Computed values

With r2SCAN+rVV10, we obtain for a gain peak (mostly the antisymmetric C-H stretch of CH3 bonded to O) in the infrared difference spectrum (after less before, reacting groups only, field normal to the surface, 20 cm-1 line width) of the step O-H* + SiMe3(OMe) → O-SiMe2(OMe)* + CH4 on amorphous SiO2 with 4.1 OH/nm² (1.5 nm² per periodic cell) (remark: not checked against measurements; one small patch, and a learned potential made the glass; the product may have lower forms) an IR band strength gained per cell, quoted for a single line with the same peak height of 8.8 km/mol.